Computed values

We ran r2SCAN meta-GGA on a (100)-oriented surface of LaNi2Ge2 (I4/mmm) (8.3 Å film) (remark: doubtful: it includes the strain energy of another functional's geometry) and found that its E_surf is 1.33 J m-2.